DFT results

Within HISS, H_i in a-In-W-O (In:W = 5:1) (remark: a learned potential made the glass; the activation energy is too high, to judge by measurements on In-Ga-Zn oxides) is found to have a standard deviation over samples of the long-range migration barrier from the deepest site (charge +1) of 0.23 eV.
O-vacancy defect in a-In-Ga-Zn-O of metal composition In:Ga:Zn = 5:1:3 (atomic) was studied in DD-PBE0 (remark: a learned potential made the glass; not checked against measurements), where its standard deviation over samples of the long-range migration barrier from the deepest site (charge +2) equals 0.18 eV.